Calculated properties

PBEsol gives the band of the C-C stretch of CH2 bonded to C and Si (mixed with the C-C stretch of CH3 bonded to C; rock of CH3 bonded to C; one mode per cell) at the reacting site after the step O-H* + O-Si(nPr)Cl2* → (O)2Si(nPr)Cl* + HCl (earlier: Si(nPr)Cl3 binds at O-H and loses Cl as HCl) on amorphous SiO2 with 4.1 OH per nm² (1.5 nm² cell) (remark: one small patch, and a learned potential made the glass; the product may have lower forms) a mean length of the bonds involved in the stretch of 1.531 angstrom.